Computed values

crystal  symmetry  case  method  remark  result
Ag1 Co2 Cu1  #8  -  EAM (force field)  without LO-TO splitting  top zone-centre optical mode 261 1/cm
Cl1 Y1  -  2D sheet  LDA (VWN)+SOC  doubtful  DOS within ~0.4 eV of EF 1.065 states/eV per atom
C2 Zr3  #167  -  PET-OMAD-S (machine-learned potential)  -  mean atomic volume 15.1 Å³/atom
C3 Pt2 Si3 Sn2  #156  boron-for-carbon substitution (B_{C}) (next to 1 Si), substituted fraction x = 1/12  PBEsol  -  a-axis lattice constant 3.192 Å; lattice constant c 16.71 Å; avg. dopant–NN distance 1.949 Å; change in cell volume per atom 0.311 %